[AM05] Li3N in P6/mmm, +0.5% biaxial strain in the (0001) plane (remark: without LO-TO splitting): highest optical phonon frequency at Γ = 689 cm-1
[PBEsol] PbSiGe2 in P-4m2, -0.5% uniaxial strain along [110] (remark: doubtful): mean density of states in a window of roughly ±0.2 eV centred on EF = 0.101 states/eV per atom
[PBEsol+U] TiSiO₄ in Cmmm, no. 65: electron band mass = 0.89 m_0
[PBEsol] Pt₃NiSi₄ in Pm, no. 6: cell length a = 5.437 angstrom, unit-cell parameter b = 3.547 angstrom, c = 5.867 angstrom, crystal density = 11.10 g cm⁻³, ⟨dNN⟩ = 2.371 angstrom, lattice angle β of the conventional cell = 90.20 deg
[revPBE] TiSn₂S₆, freestanding sheet: theoretical band gap Eg = 0.65 eV
[PBEsol] 10H-SiC in P3m1, -2.4% uniaxial strain along [0001]: mean transverse strain ε_trans = 0.266 %
[BLYP] ordered W₀.₅Mo₀.₅Te₂, freestanding sheet: theoretical minimum vertical band gap = 1.209 eV
[PBEsol] RuCo in Pm3̄m, no. 221: formation energy = 0.35 eV per atom